Computed values

* MnPdF4 (I-4m2, no. 119): r2SCAN+U ρ 4.41 g/cm3, energy above the lowest-energy combination of other phases 83 meV atom⁻¹